Computed values

We ran r2SCAN+rVV10 on initially bare Al(100), after adsorbing 9.4 S per nm² (1.27 nm² cell) (remark: a rebuilt layer, which a real surface needn't reach; from a provisional projection) and found that its mean ICOHP before the modification step for the back bonds to aluminum that remain intact, at a lifted surface aluminum atom bonded to 4 of the added sulfur atoms is -2.58 eV and its mean ICOHP of unbroken backbonds to Al after surface modification (lifted surface Al bound to 4 of the added S atoms) is -0.55 eV.